According to PET-OMAD-S (machine-learned potential), BaBC7 in Amm2, orthorhombic has an atomic volume of 13 A^3/atom.